Simulation summary

We ran r²SCAN on Mg₈SrBa₃ (P3m1) and found that its small-sphere absorption in water over the 400–700 nm range is 29 μm²/μm³ and its small-sphere absorption in water over the 700–1350 nm range is 4.4 μm²/μm³.

When Hf2MnAl3 (R-3m) is calculated with r²SCAN, the C11 is 251 GPa, the C12 is 50.2 GPa, the C13 is 59.3 GPa, the C33 is 249 GPa, the C44 is 100 GPa and the C14 is 0.0 GPa.

We ran r²SCAN+U+rVV10 on RbMgVCl6 (C2) and found that its E_hull is 23 meV per atom and its mass per unit volume is 2.47 g cm⁻³.

When PdAg₃Cl₆F₂ (C2/m) is calculated with r²SCAN, the first-neighbor distance r(Ag–F) is 2.09 Å and the first-neighbor distance r(Pd–Cl) is 2.32 Å.